DFT results

Formula  System  Functional  Remark  Activation barrier (from the adsorbed state) [eV]  Transition-state energy (relative to the separated reactants) [eV]  Reverse barrier (from the adsorbed products) [eV]  Overall barrier (largest rise from any state to a later one, desorption included) [eV]
α-cristobalite SiO₂(101) with 4.9 single Si-OH groups per nm²  reaction O-HfCl(OH)2* + H2O → O-Hf(OH)3* + HCl (co-reactant's ligand exchange; following O-H* + HfCl4 → O-HfCl3* + HCl and then O-HfCl3* + H2O → O-HfCl2(OH)* + HCl and then O-HfCl2(OH)* + H2O → O-HfCl(OH)2* + HCl; the grafted Hf is bonded to one O and one OH of the surface), 1.63 nm² cell  RPBE//r2SCAN+rVV10  r2SCAN+rVV10 missed its lab check on barriers; the saddle may be that of another motion  0.61  0.28  0.08  0.71